Computed values

| compound | space group | system | functional | remark | result |
|---|---|---|---|---|---|
| orthorhombic Co1 Fe2 | Cmmm, no. 65 | constrained to the CoAl₂ lattice | DFT (LDA) | - | magnetization M 2.30 μB per atom |
| BiScO3 | P4mm | at 4 GPa | DFT (PBEsol) | - | unit-cell parameter a 3.786 Å; lattice parameter c 4.762 Å; ρ_calc 7.345 g/cm^3; average nearest-neighbor distance 2.045 Å; shortest Sc–X distance (X in the first shell) 1.929 Å; distance from Sc to its farthest first-shell neighbor 2.030 Å |
| tetragonal Br10 K3 O1 Re2 | I4/mmm, no. 139 | - | DFT (PBEsol) | - | unit-cell parameter a 7.379 Å; lattice parameter c 17.68 Å; ρ_calc 4.502 g/cm^3; average nearest-neighbor distance 2.567 Å; shortest O–X distance (X in the first shell) 1.835 Å; distance from O to its farthest first-shell neighbor 1.835 Å |
| monoclinic Al1 Ga4 In1 N6 | Cm, no. 8 | - | SevenNet-l3i5 (machine-learned potential) | - | GH 86.11 GPa; VRH Young's modulus 220.2 GPa; isotropic Poisson ratio (VRH) 0.279; Vickers hardness (empirical model) 13.00 GPa; longitudinal sound speed in the polycrystalline material 6.994 km s⁻¹; S-wave velocity of the polycrystalline material 3.874 km s⁻¹ |
| tetragonal Ba₂FeNbO₆ (barium iron niobate) | P4/mmm, no. 123 | (110) biaxial strain, ε = -3% | DFT (PBEsol) | not the ground state | lattice strain Δd/d0 of the (110) planes 1.914 % |
| ordered Hf₀.₂₅Ti₀.₂₅Zr₀.₅Te₂ | - | 2D form | DFT (PBEsol) | doubtful: it includes the strain energy of another functional's geometry | formation energy -0.76 eV/atom |
| Ta2WVP4 | P3m1 | - | SevenNet-l3i5 (machine-learned potential) | - | formation energy -0.82 eV/atom |
| hexagonal Cr1 Ga1 Mn4 O7 | P6₃/mmc, no. 194 | - | PBE+U | - | unit-cell parameter a 3.344 Å; lattice parameter c 34.06 Å |
| BaSr2Ru3O9 | Cmmm | -4.5% biaxial strain in the (100) plane | MS2 | doubtful: the cell isn't fully relaxed | mean atomic volume 11.8 A^3/atom |
| rhombohedral Al1 N2 Y1 | R3̄m, no. 166 | - | revPBE | - | mean atomic volume 11.7 A^3/atom |
| 3C-SiC | F-43m | - | LAK | doubtful: it includes the strain energy of another functional's geometry | energy relative to the Cm phase -715.2 meV atom⁻¹ |
| γ-germanium nitride | - | (001) biaxial strain, ε = +1.5% | PET-MAD-S 1.6 (machine-learned potential) | - | minimum optical phonon frequency ω_min at the Γ point (imaginary modes negative) 138.1 cm^-1 |
| orthorhombic As3 In4 N1 | Cmmm, no. 65 | - | SevenNet-l3i5 (machine-learned potential) | - | formation energy 0.14 eV/atom |
| AlP | P63/mmc | - | DFT (PBE) | - | mean atomic volume 19.9 A^3/atom |
| Cr3 S4 | - | 2D form, constrained to the Cr₃Se₄ lattice | WC | - | average DOS within approximately ±0.2 eV of the Fermi level 0.519 states/eV per atom; spin polarization near the Fermi level 91.24 %; largest local spin magnetic moment μ_spin 3.277 μ_B |
| trigonal ordered In₀.₅Ga₀.₅N | P3m1, no. 156 | - | DFT (PBEsol) | - | formation energy -0.25 eV/atom |